Formula; Symmetry; System; Theory; Remark; Substitutional energy [eV]
HfPd2In; P4/mmm; Mg substituting for In, under +1.6% of biaxial strain in the (001) plane (on the ordered crystal's own axes), 1 in 8; r2SCAN meta-GGA; doubtful: it includes the strain energy of another functional's geometry; -0.21